DFT results

According to r2SCAN+U, Ni2MnSbO6 [P1] has an other spins edge below the valence band top of 0.47 eV and an other spins edge above the conduction band bottom of 1.54 eV.

At the DFT (r2SCAN) level, La$_{2}$Mg$_{3}$Ni$_{2}$Al [Cm] shows a colour CIELAB (L*) of 82, a colour CIELAB (a*) of -1, a colour CIELAB (b*) of 0.00 and a colour CIELAB (C*) of 1.

According to r2SCAN+U, Mn$_{2}$Si$_{4}$O$_{11}$ [P$\bar{1}$] has an effective density of valence states at 300 K of 4.7e+20 per cm³, a distance to the next valence band of its spin of 0.00 eV and a distance to the valence top of the other spin of 0.15 eV.

At the DFT (r2SCAN) level, Mn$_{2}$P$_{2}$S$_{7}$ [C2] shows a formation energy of -0.55 eV per atom.

According to DFT (r2SCAN), CaSn$_{2}$ [Cmmm] has a plasma frequency of 5.54 eV, a rms Fermi velocity of 9.41 ×10⁵ m/s, a resistivity times mean free path of 16.1 ×10⁻¹⁶ Ω m², a lowest plasma frequency of 4.59 eV, a highest plasma frequency of 6.60 eV and a resistivity times mean free path along best axis of 11.8 ×10⁻¹⁶ Ω m².

According to r2SCAN+rVV10, AgBi5Se8 [F-43m] has a bulk over shear modulus of 7.92, a longitudinal sound speed of 2.97 km/s, a transverse sound speed of 0.98 km/s, a mean sound speed of 1.11 km/s, a Debye temperature of 105 K and a minimum lattice thermal conductivity of 0.28 W/(m K).

According to DFT (r2SCAN), Ag$_{14}$AuIn [Amm2] has an electrons per atom (filled shells, In 5p) of 2.7 and a band centre from the Fermi level (filled shells, In 5p) of -3.51 eV.

According to r2SCAN+rVV10, Ra2OBrF [P3m1] has an electron mass (in the ab plane) of 0.35 m_e and an electron mass (along c) of 0.38 m_e.

According to DFT (r2SCAN), TaNb$_{4}$Ni$_{4}$P$_{4}$ [I4/m] (remark: metallic, and in good metals electrons carry most of the heat) has a bulk over shear modulus of 1.90, a longitudinal sound speed of 6.70 km/s, a transverse sound speed of 3.72 km/s, a mean sound speed of 4.15 km/s, a Debye temperature of 521 K and a minimum lattice thermal conductivity of 1.4 W/(m K).

At the r2SCAN+rVV10 level, C$_{2}$H$_{4}$BrN$_{3}$ [P2$_{1}$/c] shows an electron mass (at 19° from a) of 5.1 m_e, an electron mass (along b) of 5.6 m_e and an electron mass (at 19° from the normal to the ab plane) of 30 m_e.

At the DFT (r2SCAN) level, MgCd(NO$_{2}$)$_{4}$·2H$_{2}$O [C2/c] shows a formation energy of -0.82 eV per atom.

According to DFT (r2SCAN), KC$_{2}$O$_{2}$N$_{5}$ [P$\bar{1}$] has an electron mass (at 19° from the normal to the bc plane) of 12 m_e and an electron mass (along b) of 22 m_e.

According to r2SCAN+U, AgMnCrCl$_{6}$ [P$\bar{3}$1c] has an other spins edge below the valence band top of 0.40 eV and an other spins edge above the conduction band bottom of 1.22 eV.

According to DFT (r2SCAN), LaNiRuP2 [I-4m2] has a mean interband ε2 from 800 to 2500 nm of 41.

At the r2SCAN+rVV10 level, C$_{12}$H$_{4}$CoS$_{12}$ [P$\bar{1}$] shows a nearest neighbours (C–H) of 1.08 Å, a nearest neighbours (C–C) of 1.34 Å, a nearest neighbours (C–S) of 1.71 Å and a nearest neighbours (Co–S) of 2.20 Å.

According to DFT (r2SCAN), Pd$_{2}$Si [Pnma] has a reflectance (450 nm) of 50 %, a reflectance (550 nm) of 54 %, a reflectance (633 nm) of 54 % and a reflectance (650 nm) of 54 %.

According to DFT (r2SCAN), Y2Au3Al4Sn [P-4m2] has a unscreened plasma energy of free electrons of 4.87 eV, a least unscreened plasma energy over polarisations of 3.27 eV, a lowest plasmon of 13.99 eV, a sunlight absorbed by an opaque piece of 41 %, a daylight through a 10 nm film of 22 % and a width of hyperbolic range of 0.00 eV.

At the r2SCAN+rVV10 level, RbAgRhCl$_{6}$ [P312] shows a nearest neighbours (Rh–Cl) of 2.34 Å, a nearest neighbours (Ag–Cl) of 2.61 Å and a nearest neighbours (Rb–Cl) of 3.22 Å.

According to DFT (r2SCAN), La$_{4}$PtSn$_{3}$ [Pmm2] has a volume of 30.7 Å³ per atom.

At the DFT (r2SCAN) level, Ni$_{7}$Pt [Fm$\bar{3}$m] shows a magnetisation of 0.72 T and a spin polarisation at Fermi level of -73 %.

According to r2SCAN+rVV10, KSrPuBr6 [P-31c] has a magnetisation of 0.17 T.

According to DFT (r2SCAN), Li$_{3}$BS$_{3}$ [Pnma] has a gap slope with pressure of -34.7 meV/GPa, a computed gap slope with log volume of 0.97 eV, a computed least direct gap slope with log volume of 1.17 eV and a hydrostatic bulk modulus of 28.1 GPa.

At the DFT (r2SCAN) level, ScHfZnGa [P4mm] shows a field gradient Vzz (Sc) of -0.87 ×10²¹ V/m², a field gradient's asymmetry (Sc) of 0.00, a quadrupole coupling size (Sc) of 4.60 MHz, a highest NQR line (Sc) of 0.986 MHz, a field gradient Vzz (Hf) of 4.37 ×10²¹ V/m² and a field gradient's asymmetry (Hf) of 0.00.

At the DFT (r2SCAN) level, double perovskite Sr$_{2}$YbNbO$_{6}$ shows a quadrupole coupling size (Nb) of 10.1 MHz and a highest NQR line (Nb) of 1.59 MHz.